Computed values

crystal, space group, case, method, result, expt.
TaSnSe₂, "P6̄m2, #187", "antimony incorporated on the tin sublattice, 1-in-9 replacement", HSE06, density of states within about 0.4 eV of the Fermi energy 0.295 states/eV per atom, -
CsAgTeS3, P21/c, "Se substituting for S (site 3 of 3), 1 in 12", M11, theoretical maximum bandgap in the neighbourhood of the Fermi energy 7.499 eV; theoretical energy gap between occupied and unoccupied states 7.499 eV, undoped CsAgTeS3 (β-KAgTeS3 type): band gap = 2.4 eV
SnGeSiO₆, "P312, #149", -, r2SCAN, ΔE_f -2.21 eV atom⁻¹, -
FeCoB₂, "Amm2, #38", -, PBEsol+DMFT, maximum dynamically screened moment of a d shell in the paramagnetic state 0.526 μ_B; largest unscreened (instantaneous) d-shell local moment 1.763 μ_B; quasiparticle mass enhancement factor m*/m_b 1.740, -
ScTaGa, P4/nmm, "(100) surface, 9.7 Å film", PBEsol, electron work function 3.68 eV, -
Sn₅STe₄(112̄0) surface, "R3̄m, #166", film 4.4 angstroms in thickness, LDA, ionization potential (IP) 4.92 eV, -
IrB₂(100) surface, "Pmmn, #59", film 4.7 angstroms in thickness, PET-OMat-S (machine-learned potential), surface energy per unit area 1.95 J/m^2, -
MgRh₂Zn₂(100) surface, "P4/mbm, #127", film 3.4 angstroms in thickness, r2SCAN, density of states within about 0.2 eV of the Fermi energy 0.440 states/eV per atom, -